{"formula": "PbInNbS2", "sg": "R3m", "xc": "r²SCAN with spin-orbit coupling", "Fermi-surface-averaged spin splitting in r²SCAN [meV]": 202}
{"formula": "CaBi2Te4", "sg": "R-3m", "xc": "optB86b-vdW", "total magnetic moment per atom [μB/atom]": 0.0}